First-principles data

Ge2NiRuSr (space group I-4m2), +3% biaxial strain in the (001) plane by AM05 -> DOS near E_F (about ±0.2 eV) 0.562 states/eV per atom, strain energy E_s 16.85 meV/atom, half-trace of the in-plane stress tensor (compression negative) 4.332 GPa
C2Cr2Sr (space group I4/mmm), +1% biaxial strain in the (001) plane by WC -> DOS near E_F (about ±0.2 eV) 0.957 states/eV per atom, highest spin magnetic moment among all atomic sites 0.000 μB